Computed values

Calculations on InAg5Au6 (Immm) with AM05 (remark: doubtful: it includes the strain energy of another functional's geometry) yield a ΔE_f of -0.08 eV/atom.

Calculations on PdW3 (Pm-3n) with GGA-PBEsol yield a ΔE_f of 0.17 eV/atom.

Calculations on VNbHf2N4 (Cm) with GGA-PBEsol yield a ΔE_f of -1.53 eV/atom.

With GGA-PBEsol, we obtain for Ti3ZrNi4 (I4/mmm) a ΔE_f of -0.35 eV/atom.

Calculations on Fe2SrNAs (Cmcm) with GGA-PBEsol yield a ΔE_f of -0.60 eV/atom.

Calculations on PtPdFe2Hf4Sb4 (I-4) with GGA-PBEsol yield a ΔE_f of -0.73 eV/atom.

With GGA-PBEsol, we obtain for AlGa3Ca (I4mm) a ΔE_f of -0.32 eV/atom.

With PET-OMat-S (machine-learned potential), we obtain for Sn3InAg2Zr2 (Fmmm) a ΔE_f of -0.26 eV/atom.

With HSE, we obtain for Pt6Mg5Ca (Cmmm) (remark: doubtful: it includes the strain energy of another functional's geometry) a ΔE_f of -0.92 eV/atom.

With AM05, we obtain for GaAl2B3N6 (P31m) (remark: doubtful: it includes the strain energy of another functional's geometry) a ΔE_f of -0.78 eV/atom.

Calculations on Zn5Sc6Si (Cmmm) with LDA (remark: doubtful: it includes the strain energy of another functional's geometry) yield a ΔE_f of -0.47 eV/atom.

Calculations on SrAg5In (I-4m2) with SevenNet-0 (machine-learned potential) yield a ΔE_f of -0.19 eV/atom.

Calculations on Rh2CaGeP (I4mm) with SevenNet-0 (machine-learned potential) yield a ΔE_f of -0.92 eV/atom.

Calculations on NiCo3La4O10 (P-1) with r²SCAN yield a ΔE_f of -2.52 eV/atom.

With HSE, we obtain for Y6Ru5Ag (Immm) (remark: doubtful: it includes the strain energy of another functional's geometry) a ΔE_f of -0.44 eV/atom.

With GGA-PBEsol, we obtain for NiLa5Te2 (Pbam) a ΔE_f of -0.87 eV/atom.

Calculations on Sn4CoFe3La4N4 (I-42m) with GGA-PBEsol yield a ΔE_f of -0.60 eV/atom.

With MACE-MPA-0 (machine-learned potential), we obtain for ZnCu2Br4 (I-42m) a ΔE_f of -0.67 eV/atom.

With revTPSS, we obtain for Ni5AlSeS (Cmcm) (remark: doubtful: it includes the strain energy of another functional's geometry) a ΔE_f of -0.42 eV/atom.

With LDA, we obtain for WGe2 (I4/mmm) (remark: doubtful: it includes the strain energy of another functional's geometry) a ΔE_f of -0.03 eV/atom.

With optB88-vdW, we obtain for VMg2O4 (Fd-3m) (remark: doubtful: it includes the strain energy of another functional's geometry) a ΔE_f of -2.89 eV/atom.

With MACE-MPA-0 (machine-learned potential), we obtain for NbLa6O12 (R-3) a ΔE_f of -3.44 eV/atom.

Calculations on AlB2P2As (I-4m2) with GGA-PBEsol yield a ΔE_f of -0.17 eV/atom.

Calculations on IrMoTi3 (Cmcm) with PET-OMat-S (machine-learned potential) yield a ΔE_f of -0.53 eV/atom.

With MS-B86bl, we obtain for Ti2TeSe6 (C2/m) (remark: doubtful: it includes the strain energy of another functional's geometry) a ΔE_f of -0.71 eV/atom.

Calculations on Pt2NiCoFe12 (I4/mmm) with r²SCAN yield a ΔE_f of -0.13 eV/atom.

Calculations on Pt5Cu (Cmmm) with PET-OMat-S (machine-learned potential) yield a ΔE_f of -0.09 eV/atom.

Calculations on Zn4VTi (P4/mmm) with r²SCAN yield a ΔE_f of -0.12 eV/atom.

Calculations on AgCdY10 (I4/mmm) with GGA-PBEsol yield a ΔE_f of -0.09 eV/atom.

Calculations on Mo2S2SeTe (R3m) with LDA (remark: doubtful: it includes the strain energy of another functional's geometry) yield a ΔE_f of -0.74 eV/atom.

With MACE-MPA-0 (machine-learned potential), we obtain for Cu7Ag2 (I4/mmm) a ΔE_f of 0.05 eV/atom.

Calculations on PbTl2HgBr4 (C2/m) with GGA-PBEsol yield a ΔE_f of -0.81 eV/atom.